{"compound": "K4Si2As3P", "space_group": "Cm", "method": "PBEsol+D3(BJ)", "harmonic average of the effective mass of holes over crystal directions [m₀]": 0.756, "formation energy referenced to the Ibam phases of K2SiP2 and K2SiAs2 [meV/atom]": 1.014}
{"compound": "Ba2YInAg2S2Se4", "space_group": "C2/m", "method": "MS0", "harmonic average of the effective mass of holes over crystal directions [m₀]": 0.569}
{"compound": "KCuS", "space_group": "Pnma", "method": "HISS", "remark": "doubtful", "harmonic average of the effective mass of holes over crystal directions [m₀]": 1.137}
{"compound": "SnGe4C2Si", "space_group": "I-4", "method": "DFT (r2SCAN)", "harmonic average of the effective mass of holes over crystal directions [m₀]": 0.513, "median optical excitation energy [eV]": 3.809, "formation energy referenced to the I-4 phases of SnGe6Si and SnC6Si [meV/atom]": 199.1}
{"compound": "GaAl4As3Sb2", "space_group": "I-4m2", "method": "r2SCAN-L", "harmonic average of the effective mass of holes over crystal directions [m₀]": 0.210}
{"compound": "WO3", "space_group": "R-3c", "method": "EV93", "remark": "doubtful", "harmonic average of the effective mass of holes over crystal directions [m₀]": 4.122}
{"compound": "B4As3P", "space_group": "P6_3mc", "method": "MS1", "harmonic average of the effective mass of holes over crystal directions [m₀]": 0.330, "formation energy referenced to the P63mc phases of BP and BAs [meV/atom]": 5.486}
{"compound": "V2CdBr6", "space_group": "C2/m", "method": "r2SCAN+D3(BJ)", "remark": "not the ground state; doubtful", "harmonic average of the effective mass of holes over crystal directions [m₀]": 5.195}
{"compound": "Ir4P5N3", "space_group": "P1", "method": "DFT (LDA)", "remark": "doubtful: the gap is so narrow that the bands may be inverted", "harmonic average of the effective mass of holes over crystal directions [m₀]": 0.292}
{"compound": "Hf2PtS3Se3", "space_group": "Cm", "method": "rVV10", "remark": "doubtful", "harmonic average of the effective mass of holes over crystal directions [m₀]": 0.397}
{"compound": "Ca2SiGeO6", "space_group": "Fm-3m", "method": "HISS", "remark": "doubtful", "harmonic average of the effective mass of holes over crystal directions [m₀]": 0.884}
{"compound": "TeSe2", "space_group": "C2", "system": "sheet, 5 layers", "method": "HSE06+D3", "remark": "doubtful", "harmonic average of the effective mass of holes over crystal directions [m₀]": 0.438}
{"compound": "CuAlSeTe", "space_group": "Cc", "method": "DFT (LDA)", "harmonic average of the effective mass of holes over crystal directions [m₀]": 0.249}
{"compound": "fergusonite DyNbO4", "method": "hybrid DFT (HSE06)", "harmonic average of the effective mass of holes over crystal directions [m₀]": 4.280, "largest on-site spin moment [μ_B]": 4.940}
{"compound": "Nb2SbO7F", "space_group": "Cmmm", "method": "DFT (LDA)", "harmonic average of the effective mass of holes over crystal directions [m₀]": 2.263}
{"compound": "SrAgO2", "space_group": "C2/m", "method": "rSCAN", "remark": "doubtful", "harmonic average of the effective mass of holes over crystal directions [m₀]": 0.788}
{"compound": "NaLiMnBr2Cl2", "space_group": "Pm", "method": "r2SCAN+SOC", "remark": "doubtful", "harmonic average of the effective mass of holes over crystal directions [m₀]": 2.468}
{"compound": "WMoSSe3", "space_group": "P2_1/m", "system": "sheet, 1 monolayer", "method": "rVV10", "harmonic average of the effective mass of holes over crystal directions [m₀]": 0.561}
{"compound": "Cd2HgS2Se", "space_group": "Cmc2_1", "method": "DFT-PBEsol", "harmonic average of the effective mass of holes over crystal directions [m₀]": 0.139, "isotropic shear modulus μ (Hill approximation) [GPa]": 15.92, "polycrystalline Young's modulus (Hill) [GPa]": 43.75, "Poisson's ratio ν_H in the Hill approximation": 0.374, "isotropic aggregate V_P [km/s]": 3.622, "polycrystalline shear wave velocity [km/s]": 1.627}
{"compound": "Ge2TeS3", "space_group": "C2", "method": "r2SCAN-L", "remark": "doubtful", "harmonic average of the effective mass of holes over crystal directions [m₀]": 1.442}
{"compound": "Cs2FeF4", "space_group": "I4/mmm", "method": "hybrid DFT (HSE06)", "remark": "doubtful", "harmonic average of the effective mass of holes over crystal directions [m₀]": 4.769}
{"compound": "Bi2Sb2S3Se3", "space_group": "Pmc2_1", "system": "sheet, 1 monolayer", "method": "r2SCAN+D3(BJ)+SOC", "remark": "doubtful: this method may have relaxed the cell to another structure than the given one", "harmonic average of the effective mass of holes over crystal directions [m₀]": 0.719}
{"compound": "Zn4Sn3SiP8", "space_group": "C2", "method": "hybrid DFT (HSE06)", "harmonic average of the effective mass of holes over crystal directions [m₀]": 0.237, "formation energy referenced to the I-42d phases of ZnSnP2 and ZnSiP2 [meV/atom]": 13.7}
{"compound": "Ge2SnF8", "space_group": "C2/m", "method": "vdW-DF3-opt2", "harmonic average of the effective mass of holes over crystal directions [m₀]": 1.978}